Simulation summary

Formula, Case, Method, Remark, Result
Ir(111) + 1.0 Cl nm⁻² (terrace), "etch step *IrCl2 + *Cl → IrCl3(g) (the Ir is an adatom, and takes Cl from the terrace), surface area of 1.02 nm² per cell", RPBE//r2SCAN+rVV10, not checked against measurements; a lower path may exist; other bonds change too; the open-shell product is less sure, "overall barrier (largest rise from any state to a later one, desorption included) 2.66 eV"
"HfO2(-111) (monoclinic, fluorinated surface, 18.3 F/nm²)", "ligand transfer F* + Sn(acac)2 → acac* + SnF(acac), which hands acac to a top Hf atom (originally bonded to 5 F and 3 O), surface area of 1.31 nm² per cell", rev-vdW-DF2//r2SCAN+rVV10, "r2SCAN+rVV10 missed its lab check on barriers; a lower path may exist; the starting site has a lower form; the surface is metastable, as it has a lower form", "overall barrier (largest rise from any state to a later one, desorption included) 1.30 eV"
non-crystalline SiO2 bearing 4.1 surface OH groups per nm², "reaction O-H* + SiH(NMe2)3 → O-Si(NMe2)3* + H2 (first ligand exchange), in-plane supercell area of 1.45 nm²", HSE06-D3(BJ)//r2SCAN+rVV10, r2SCAN+rVV10 missed its lab check on barriers; includes a rearrangement after desorption; one patch of a glass that a learned potential made, "overall barrier (largest rise from any state to a later one, desorption included) 1.87 eV"
"Si(111), with one H on each top Si atom", "etch step (*Si)3SiH + CF3(g) → (*Si)3Si• + CHF3(g) (CF3• taking H), 1.15 nm² cell", HSE06-D3(BJ)//r2SCAN+rVV10 with a ωB97M-V cluster correction, r2SCAN+rVV10 missed its lab check on barriers; no saddle was found; semilocal DFT tends to lower or remove radicals' barriers; the barrier from the intact adsorbed state is unknown, "overall barrier (largest rise from any state to a later one, desorption included) 0.13 eV"
subsurface N migration toward the (110) surface of Mo, "areal density 1.8 N atoms/nm², from the strongest binding site no more than 2.15 Å below the surface to the strongest one on it", RPBE on rescaled rev-vdW-DF2 geometries, -, overall barrier (without zero-point energy) 0.23 eV
Ru(0001) + 8.9 O nm⁻² (terrace), "etch step *RuO + *O → RuO2(g) (the Ru is an adatom, and takes O from the terrace), surface area of 1.01 nm² per cell", r2SCAN+rVV10, not checked against measurements; a structure isn't fully relaxed; its electronic state is in doubt; the open-shell product is less sure, "overall barrier (largest rise from any state to a later one, desorption included) 4.27 eV"